When interstitial Al (Al_i) in rhombohedral Zn4TeSe3 (R3m) is calculated with r2SCAN+rVV10, the voltage for inserting one aluminum atom is -1.26 V, the partial atomic volume of a single added Al atom is 28.1 Å3 and the change in total cell magnetisation on addition of one aluminum atom is 0.89 Bohr magnetons.

We ran DFT (r2SCAN) on interstitial Al (Al_i) in monoclinic GaCo5 (C2/m) (remark: with one Co atom pushed out of its site) and found that its voltage for inserting one aluminum atom is -0.98 V and its partial atomic volume of a single added Al atom is 18.5 Å3.